{"formula": "HgSbF₆", "sg": "P4₂/mcm", "xc": "DFT-r2SCAN", "mean electron effective mass [m_e]": 0.88}
{"formula": "Fr2UO2S2", "sg": "C2/m", "xc": "r2SCAN+rVV10", "mean electron effective mass [m_e]": 9.70}